1. PbCu2BeTe4 (P1, No. 1): DFT-HSE06 (remark: doubtful: it includes the strain energy of another functional's geometry) formation energy -0.23 eV per atom
2. CdAg2SiSTe3 (Cm, No. 8), Cm site ordering, fraction of unlike pairs = 50%: DFT-PBEsol formation energy -0.18 eV per atom